SiO2 on Si0.75Ge0.25(110) strained to Si, Si dangling bond (backed by three Si, a centre of the Pb family) with added SH near the interface, 0.8 Å into the Si0.75Ge0.25 from interface 2 | r²SCAN (remark: one site in one model; this method missed its lab check) | S-H bond length (charge state 0): 1.331 Å | harmonic S-H stretch wavenumber (charge state 0): 2761 cm-1 | anharmonic S-H stretch wavenumber (charge state 0): 2665 cm-1 | harmonic S-D stretch wavenumber (charge state 0): 1983 cm-1 | anharmonic S-D stretch wavenumber (charge state 0): 1933 cm-1